DFT results

## dissociation of adsorbed CH3C(CH)C(CH3)CHO into adsorbed CH3C(C)C(CH3)CHO and H on Ru(10-15)
harmonic transition-state theory on rev-vdW-DF2 results
remark: this method missed its lab check on barriers
log10 of the forward rate constant in s⁻¹ (200 °C): 13.0
log10 of the forward rate constant in s⁻¹ (300 °C): 13.1
log10 of the forward rate constant in s⁻¹ (400 °C): 13.1
log10 of the backward rate constant in s⁻¹ (300 °C, per site at unit coverages): 5.5